LDA (SIESTA, unrelaxed, basis: double-ζ polarised) run on (10-11) GB in Ru finished: specific grain boundary resistance = 0.28 fΩ m²
LDA (SIESTA, unrelaxed, basis: double-ζ polarised, transmission mesh ang: 130) run on Cu Σ11(332) grain boundary finished: specific grain boundary resistance = 0.1827 fΩ m²